Simulation summary

## Fm-3m CaO(100) on Fm-3m NaH(100), fit 2
r²SCAN+rVV10 results
work per unit area to separate the interface into two free surfaces: 0.263 J m⁻²
shortest film–substrate distance: 2.61 angstrom
dipole potential step across the interface: 0.194 eV

## PbTe(100) [Fm3̄m] on a BaHBr(001) [P4/nmm] substrate
r²SCAN+rVV10 results
work per unit area to separate the interface into two free surfaces: 0.479 J m⁻²
shortest film–substrate distance: 3.13 angstrom
dipole potential step across the interface: 0.0813 eV

## BaAgP(101̄0) [P6₃/mmc] on a PbTiO₃(100) [P4mm] substrate
r²SCAN+rVV10 results
work per unit area to separate the interface into two free surfaces: 0.604 J m⁻²
shortest film–substrate distance: 2.20 angstrom
dipole potential step across the interface: -0.0945 eV

## Fm-3m Ag(111) on Pm-3m Pd3Sn(111)
r²SCAN+rVV10 results
work per unit area to separate the interface into two free surfaces: 2.58 J m⁻²
shortest film–substrate distance: 2.84 angstrom
work function of the film minus that of the substrate: -0.118 eV

## V₃Sb(111) [Pm3̄n] on a Pt₂Ge₃(100) [Pnma] substrate
r²SCAN+rVV10 results
work per unit area to separate the interface into two free surfaces: 4.18 J m⁻²
shortest film–substrate distance: 2.42 angstrom
work function of the film minus that of the substrate: -0.795 eV

## Nb(110) bonded to wurtzite-type BeO(101̄0)
r²SCAN+rVV10 with HSE06 band edges results
electron injection barrier: 4.75 eV

## film of CuCl(110) [F4̄3m] on Sr₃V₂O₈(011̄2) [R3̄m]
r²SCAN+rVV10 with HSE06 band edges results
Ev(film) - Ev(substrate): 2.94 eV
Ec(film) - Ec(substrate): 0.0680 eV

## La/a-ZrO₂ interface
r²SCAN with HSE06 band edges results
remark: a learned potential made the glass; doubtful
hole injection barrier: 4.34 eV

## Mg8TeS7 in F-43m
r2SCAN results
r2SCAN electronic dielectric constant: 3.96

## NaF(100) [Fm3̄m] on a MoS₂(0001) [R3m] substrate
r²SCAN+rVV10 results
work per unit area to separate the interface into two free surfaces: 0.253 J m⁻²
shortest film–substrate distance: 3.09 angstrom
dipole potential step across the interface: -0.107 eV

## Si₂CN₄(100) [Aea2] on a Cs₂SnCl₆(100) [Fm3̄m] substrate
r²SCAN+rVV10 results
work per unit area to separate the interface into two free surfaces: 0.271 J m⁻²
shortest film–substrate distance: 2.09 angstrom
dipole potential step across the interface: 3.02 eV

## Ni₉Ge₂Si in P4/mmm
r2SCAN results
K0: 223 GPa

## P6/mmm YGa2(10-11) on Pm-3m KTaO3(110)
r²SCAN+rVV10 results
remark: this method failed a lab check: work of separation
work per unit area to separate the interface into two free surfaces: 1.49 J m⁻²

## ZnSe/HgZnS (37.5% Hg), strained to GaAs (001)
HSE06 with spin–orbit coupling results
Ec(second layer) - Ec(first layer): -0.770 eV
Ev(first layer) - Ev(second layer): 0.284 eV
theoretical energy gap of the first layer: 2.32 eV
theoretical energy gap of the second layer: 1.83 eV

## Ti(101̄0) [P6₃/mmc] on a BAs(110) [F4̄3m] substrate, fit 3
r²SCAN+rVV10 results
shortest film–substrate distance: 2.13 angstrom
dipole potential step across the interface: -0.574 eV

## Fm-3m CaS(100) on C2/m As2Te3(100)
r²SCAN+rVV10 with HSE06 band edges results
Ev(film) - Ev(substrate): -0.675 eV
Ec(film) - Ec(substrate): 2.06 eV

## amorphous Be2La2O5 on 4H-SiC
r²SCAN with hybrid band edges results
remark: a learned potential made the glass; this method failed a lab check: barrier for electrons
Ec(insulator) - Ec(semiconductor): 0.756 eV

## film of CdF₂(111) [Fm3̄m] on HgF₂(111) [Fm3̄m]
r²SCAN+rVV10 with HSE06 band edges results
Ev(film) - Ev(substrate): -0.713 eV
Ec(film) - Ec(substrate): 2.03 eV

## Fm-3m Rb2O(111) on Fm-3m RbH(100), fit 2
r²SCAN+rVV10 results
work per unit area to separate the interface into two free surfaces: 0.262 J m⁻²
shortest film–substrate distance: 2.86 angstrom
dipole potential step across the interface: -0.581 eV

## YbSi₂(101̄1) [P6/mmm] on a La₂O₃(0001) [P3̄m1] substrate
r²SCAN+rVV10 results
shortest film–substrate distance: 1.73 angstrom
dipole potential step across the interface: 1.47 eV

## GaAsSb (75% Sb)/AlAs, strained to AlAs₀.₇₇Sb₀.₂₃ (110)
HSE06 with spin–orbit coupling results
Ec(second layer) - Ec(first layer): 0.0697 eV
Ev(first layer) - Ev(second layer): 1.37 eV
theoretical energy gap of the first layer: 0.465 eV
theoretical energy gap of the second layer: 1.90 eV

## BeGa₂SiAs₄ in I4̄2m
r2SCAN results
calculated density: 4.76 g/cm^3
signed distance to the hull of all other phases (positive above): 14 meV/atom
cohesive energy of the solid: 3.56 eV atom⁻¹

## P-3m1 MgBr2(0001) on Immm CsS(010)
r²SCAN+rVV10 with HSE06 band edges results
Ev(film) - Ev(substrate): -3.89 eV
Ec(film) - Ec(substrate): -1.14 eV

## Re(0001)/monolayer WSe₂ contact
r²SCAN+rVV10 results
unrelaxed work of adhesion: 1.15 J m⁻²
vertical distance between the monolayer and the surface: 2.58 angstrom
WF of the contact: 5.08 eV
vacuum level with the sheet relative to that without it: -0.924 eV